PBE+SOC gives HfSiC2 (space group R3m) (+2% uniaxial strain along [0001]) a conduction-band effective mass of 0.62 mₑ.
PBE+D3(BJ) predicts that ordered Mg0.5Hg0.5S (space group P-4m2) (under uniaxial strain of -3% in the [001] direction, other dimensions fixed) has a conduction-band effective mass of 0.15 mₑ.
WC gives ordered Si0.5Ge0.5 (space group P-6m2) (remark: doubtful: the gap is so narrow that the bands may be inverted) a conduction-band effective mass of 0.39 mₑ.
PBE predicts that O1 Zn1 (space group F-43m) (external pressure of 6 GPa) has a conduction-band effective mass of 0.14 mₑ. Experiment gives O1 Zn1 (P63mc) at ambient pressure an electron mass of 0.28 m_e (density-of-states).
PBEsol predicts that Mg1 S3 Zn2 (space group I-4m2) has a conduction-band effective mass of 0.19 mₑ.
PBEsol+D3 gives As1 Ca2 Cl1 (space group R-3m) a conduction-band effective mass of 0.42 mₑ.
PBEsol gives O3-NaRhO2 (space group R-3m) a conduction-band effective mass of 0.84 mₑ.
PBEsol predicts that w-AlN (under biaxial strain of -0.5% in the (10-10) plane) has a conduction-band effective mass of 0.30 mₑ.
mBJ gives MgZnSe2 (space group P3m1) a conduction-band effective mass of 0.22 mₑ.
MS2 gives zinc-blende SiC (-1.2% [110] uniaxial strain) a conduction-band effective mass of 0.29 mₑ. In experiments on unstrained SiC (zincblende, F-43m), the electron mass is 0.31 m_e.
r²SCAN gives I1 K1 (space group Pm-3m) a conduction-band effective mass of 0.31 mₑ. Experimentally, I1 K1 (Fm-3m) has an electron mass of 0.536 m_e (polaron mass, cyclotron resonance).
PBEsol predicts that rock-salt LiCl (space group Fm-3m) has a conduction-band effective mass of 0.46 mₑ.